According to HSE, Cr substituting for Si in alpha-quartz SiO2 (charge +1, spin 1/2, about C2 symmetry) has a net spin on all the Cr atoms of 0.95 electrons, a net spin on all the O atoms of 0.04 electrons and a net spin on all the Si atoms of 0.01 electrons. According to r²SCAN on HSE06 geometries, Cr substituting for Zn in wurtzite ZnO (charge +2, spin 1, about C3v symmetry) has a net spin on all the Cr atoms of 1.85 electrons, a net spin on all the O atoms of 0.11 electrons and a net spin on all the Zn atoms of 0.04 electrons. According to r²SCAN on HSE06 geometries, Cr on Hf's site in monoclinic HfO2 [P21/c] (charge -1, spin 3/2, about C1 symmetry) has a net spin on all the Cr atoms of 2.85 electrons, a net spin on all the Hf atoms of 0.03 electrons and a net spin on all the O atoms of 0.12 electrons. At the DD-PBE0 on HSE06 geometries level, a defect pair of a Cr interstitial defect and a substitutional Ge dopant in diamond cubic Si (charge +1, spin 5/2, about C2v symmetry) shows a net spin on all the Cr atoms of 3.71 electrons, a net spin on all the Ge atoms of 0.06 electrons and a net spin on all the Si atoms of 1.24 electrons. According to DD-PBE0 on HSE06 geometries, Cr on Ga's site in wurtzite GaN [P63mc] (charge +1, spin 1, about C3v symmetry) has a net spin on all the Cr atoms of 1.97 electrons, a net spin on all the Ga atoms of 0.09 electrons and a net spin on all the N atoms of -0.06 electrons.